First-principles data

Compound & Case & Theory & Remark & Result \\
\hline
H-covered Si(001)-2×1 & reaction GeH4(g) + H* → GeH3* + H2(g) (exchange with a surface group; the molecule's Ge atom gives one of its own H atoms to the leaving group, and takes the surface's) at a surface Si atom, 2.36 nm² cell & transition-state theory on ωB97M-V//r2SCAN+rVV10 & not checked against measurements & log rate (base 10, s⁻¹ per free site) with the gas at 1 Torr as the initial state, at 400 °C -10.1; log rate (base 10, s⁻¹ per free site) with the gas at 1 Torr as the initial state, at 600 °C -6.6; log rate (base 10, s⁻¹ per free site) with the gas at 1 Torr as the initial state, at 800 °C -4.3; log rate (base 10, s⁻¹ per free site) with the gas at 1 Torr as the initial state, at 1000 °C -2.8; base-10 logarithm of the rate constant (s⁻¹) at 400 °C, with the adsorbed state as the initial state -2.8; base-10 logarithm of the rate constant (s⁻¹) at 600 °C, with the adsorbed state as the initial state 1.0 \\
α-cristobalite SiO2(101) with 4.9 single silanols per nm² & reaction O-AlMe(OiPr)* + NH3 → O-Al(NH2)(OiPr)* + CH4 (co-reactant's ligand exchange; following O-H* + AlMe2(OiPr) → O-AlMe(OiPr)* + CH4; the grafted Al is bonded to one O and one OH of the surface), 1.63 nm² cell & transition-state theory on RPBE//r2SCAN+rVV10 & r2SCAN+rVV10 missed its lab check on barriers & log rate (base 10, s⁻¹ per free site) with the gas at 1 Torr as the initial state, at 100 °C -10.5; log rate (base 10, s⁻¹ per free site) with the gas at 1 Torr as the initial state, at 200 °C -7.8; log rate (base 10, s⁻¹ per free site) with the gas at 1 Torr as the initial state, at 300 °C -5.9; log rate (base 10, s⁻¹ per free site) with the gas at 1 Torr as the initial state, at 400 °C -4.6; base-10 logarithm of the rate constant (s⁻¹) at 100 °C, with the adsorbed state as the initial state -8.0; base-10 logarithm of the rate constant (s⁻¹) at 200 °C, with the adsorbed state as the initial state -3.6 \\
Si0.5Ge0.5(100)-(2×1), with one Cl on each dimer atom & etch step Cl2(g) → Cl (held as an anion, near the surface but with no covalent bond to it) + Cl (on the site's own Si and its neighbour Ge), with the surface's Si-Ge parted (the first reaction of Cl2 near the Si-Ge back bond of (*Ge)(*GeCl)(*Si)SiCl), 1.22 nm² cell & transition-state theory on r2SCAN+rVV10 & this method missed its lab check on barriers; another bond may react more easily; one random arrangement of the alloy & lg(r/s⁻¹) per free surface site at 25 °C, starting from the gas at a pressure of 1 Torr -3.8; lg(r/s⁻¹) per free surface site at 250 °C, starting from the gas at a pressure of 1 Torr -1.1; lg(r/s⁻¹) per free surface site at 600 °C, starting from the gas at a pressure of 1 Torr 0.5; base-10 logarithm of the forward rate constant in s⁻¹ at 25 °C, with the adsorbed state as the initial state 2.9; base-10 logarithm of the forward rate constant in s⁻¹ at 250 °C, with the adsorbed state as the initial state 6.7 \\
β-Si3N4(0001) with 6.0 NH2 and 6.0 NH per nm² & reaction N-H* + SiMe3Cl → N-SiMe3* + HCl (first ligand exchange), 1.50 nm² cell & transition-state theory on HSE06-D3(BJ)//r2SCAN+rVV10 & r2SCAN+rVV10 missed its lab check on barriers & log rate (base 10, s⁻¹ per free site) with the gas at 1 Torr as the initial state, at 100 °C -7.1; log rate (base 10, s⁻¹ per free site) with the gas at 1 Torr as the initial state, at 200 °C -5.8; log rate (base 10, s⁻¹ per free site) with the gas at 1 Torr as the initial state, at 300 °C -4.9; log rate (base 10, s⁻¹ per free site) with the gas at 1 Torr as the initial state, at 400 °C -4.2; base-10 logarithm of the rate constant (s⁻¹) at 100 °C, with the adsorbed state as the initial state -1.6; base-10 logarithm of the rate constant (s⁻¹) at 200 °C, with the adsorbed state as the initial state 1.0 \\
clean Si(001) 2×1 & reaction SiH3CH3(g) → SiH2CH3* + H* (dissociative adsorption; SiH2CH3 goes to the As atom and H to the Si atom) at the two atoms of one dimer (bare Si and bare As), 2.36 nm² supercell & transition-state theory on r2SCAN+rVV10 & this method missed its lab check on barriers & log rate (base 10, s⁻¹ per free site) with the gas at 1 Torr as the initial state, at 400 °C 0.2; log rate (base 10, s⁻¹ per free site) with the gas at 1 Torr as the initial state, at 600 °C 0.6; log rate (base 10, s⁻¹ per free site) with the gas at 1 Torr as the initial state, at 800 °C 0.9; log rate (base 10, s⁻¹ per free site) with the gas at 1 Torr as the initial state, at 1000 °C 1.1; base-10 logarithm of the rate constant (s⁻¹) at 400 °C, with the adsorbed state as the initial state 7.2; base-10 logarithm of the rate constant (s⁻¹) at 600 °C, with the adsorbed state as the initial state 8.3 \\
unmodified α-MoO$_3$(010) surface & ligand transfer O* + COCl2 → O-COCl* + Cl*, which hands Cl to a top Mo atom (originally bonded to 6 O), 1.29 nm² supercell & transition-state theory on rev-vdW-DF2//r2SCAN+rVV10 & not checked against measurements; the slab may be too thin & lg(r/s⁻¹) per free surface site at 150 °C, starting from the gas at a pressure of 1 Torr -16.4; lg(r/s⁻¹) per free surface site at 250 °C, starting from the gas at a pressure of 1 Torr -13.1; lg(r/s⁻¹) per free surface site at 350 °C, starting from the gas at a pressure of 1 Torr -10.8; base-10 logarithm of the forward rate constant in s⁻¹ at 150 °C, with the adsorbed state as the initial state -7.4; base-10 logarithm of the forward rate constant in s⁻¹ at 250 °C, with the adsorbed state as the initial state -3.7; base-10 logarithm of the forward rate constant in s⁻¹ at 350 °C, with the adsorbed state as the initial state -1.2 \\
(2×4) mixed-dimer phase of the bare InP(001) surface & reaction In(CH3)3(g) → In(CH3)2* + CH3* (dissociative adsorption; In(CH3)2 goes to the P atom and CH3 to the In atom) at the two atoms of one dimer (bare In and bare P), 2.77 nm² supercell & transition-state theory on rev-vdW-DF2//r2SCAN+rVV10 & r2SCAN+rVV10 missed its lab check on barriers & log rate (base 10, s⁻¹ per free site) with the gas at 1 Torr as the initial state, at 400 °C 3.3; log rate (base 10, s⁻¹ per free site) with the gas at 1 Torr as the initial state, at 550 °C 2.8; log rate (base 10, s⁻¹ per free site) with the gas at 1 Torr as the initial state, at 700 °C 2.5; base-10 logarithm of the rate constant (s⁻¹) at 400 °C, with the adsorbed state as the initial state 10.2; base-10 logarithm of the rate constant (s⁻¹) at 550 °C, with the adsorbed state as the initial state 10.6; base-10 logarithm of the rate constant (s⁻¹) at 700 °C, with the adsorbed state as the initial state 10.9 \\
stepped 4H-SiC(0001) surface with bilayer steps, H-terminated except at the reaction site & reaction PH3(g) → PH2* + H* (dissociative adsorption; PH2 goes to the Si atom and H to the C atom) at an atom of a step's edge and a top atom bonded to it (bare C and bare Si), 2.62 nm² supercell & transition-state theory on ωB97M-V//r2SCAN+rVV10 & r2SCAN+rVV10 missed its lab check on barriers & log rate (base 10, s⁻¹ per free site) with the gas at 1 Torr as the initial state, at 1100 °C 3.2; log rate (base 10, s⁻¹ per free site) with the gas at 1 Torr as the initial state, at 1350 °C 3.3; log rate (base 10, s⁻¹ per free site) with the gas at 1 Torr as the initial state, at 1600 °C 3.3; base-10 logarithm of the rate constant (s⁻¹) at 1100 °C, with the adsorbed state as the initial state 9.5; base-10 logarithm of the rate constant (s⁻¹) at 1350 °C, with the adsorbed state as the initial state 10.0; base-10 logarithm of the rate constant (s⁻¹) at 1600 °C, with the adsorbed state as the initial state 10.4 \\
clean Ge(001)-2×1 & reaction H2O(g) → OH* + H* (dissociative adsorption) at the two atoms of one dimer (bare Ge and bare Ge), 2.56 nm² cell & transition-state theory on HSE06-D3(BJ)//r2SCAN+rVV10 & r2SCAN+rVV10 missed its lab check on barriers & log rate (base 10, s⁻¹ per free site) with the gas at 1 Torr as the initial state, at 300 °C -0.6; log rate (base 10, s⁻¹ per free site) with the gas at 1 Torr as the initial state, at 400 °C -0.2; log rate (base 10, s⁻¹ per free site) with the gas at 1 Torr as the initial state, at 500 °C 0.2; base-10 logarithm of the rate constant (s⁻¹) at 300 °C, with the adsorbed state as the initial state 5.1; base-10 logarithm of the rate constant (s⁻¹) at 400 °C, with the adsorbed state as the initial state 6.1; base-10 logarithm of the rate constant (s⁻¹) at 500 °C, with the adsorbed state as the initial state 6.9 \\
clean InAs(110) & reaction Al(CH3)3(g) → Al(CH3)2* + CH3* (dissociative adsorption; Al(CH3)2 goes to the As atom and CH3 to the In atom) at two bonded surface atoms (bare In and bare As), 1.57 nm² cell & transition-state theory on r2SCAN+rVV10 & this method missed its lab check on barriers & log rate (base 10, s⁻¹ per free site) with the gas at 1 Torr as the initial state, at 400 °C 4.6; log rate (base 10, s⁻¹ per free site) with the gas at 1 Torr as the initial state, at 550 °C 3.8; log rate (base 10, s⁻¹ per free site) with the gas at 1 Torr as the initial state, at 700 °C 3.3; base-10 logarithm of the rate constant (s⁻¹) at 400 °C, with the adsorbed state as the initial state 8.8; base-10 logarithm of the rate constant (s⁻¹) at 550 °C, with the adsorbed state as the initial state 9.5; base-10 logarithm of the rate constant (s⁻¹) at 700 °C, with the adsorbed state as the initial state 10.1 \\